First-principles data

BaNiS2 (space group P4/nmm), (100) surface, 6.5 Å film; r2SCAN (remark: doubtful: it includes the strain energy of another functional's geometry); surface energy: 0.70 J/m2
cubic boron arsenide(110) surface (space group F-43m), 15.3 Å thick film; PET-OMat-S+D3(BJ) (machine-learned potential); surface energy: 1.91 J/m2